{"compound": "zirconium(III) nitride (ZrN)", "space_group": "Fm-3m, No. 225", "system": "Ag dopant on a Zr site (Ag_Zr)", "method": "optB86b-vdW on r2SCAN geometries", "remark": "not checked against measurements", "solution energy of Ag relative to bulk Ag and bulk Zr [eV]": 5.13}
{"compound": "ruthenium monoaluminide (RuAl)", "space_group": "Pm-3m, No. 221", "system": "Mn dopant on a Ru site (Mn_Ru), chemical potentials bounded by the elemental phases or spontaneous vacancy formation, competing compounds not considered", "method": "PBEsol on r2SCAN geometries", "remark": "not checked against measurements", "heat of solution of bulk manganese at the Ru-rich limit [eV]": 0.50, "heat of solution of bulk manganese at the Al-rich limit [eV]": -0.75}
{"compound": "IrAl", "space_group": "Pm-3m", "system": "P trapped at a vacancy of Ir, P next to 8 Al and 6 Ir, including the vacancy's formation, P taken from P2 gas, removed Ir referred to the pure element", "method": "PBEsol on rescaled r2SCAN geometries", "remark": "not checked against measurements; the real crystal is probably full of vacancies, unlike this ideal one", "dissolution energy neglecting zero-point vibrations [eV]": 1.89, "E_sol incl. r2SCAN ZPE [eV]": 1.90}
{"compound": "an extra Ru atom in amorphous ZrO2", "system": "charge -1, Fermi level at mid-gap, mean over cells' lowest sites", "method": "HSE06 on r2SCAN geometries", "remark": "not checked against measurements; a learned potential made the glass", "E_sol (ref. free Ru atom) [eV]": -0.70}